First-principles data

According to DFT (r2SCAN), AuGaMn (space group Immm) has a magnetic moment per atom of 0.00 μB per atom.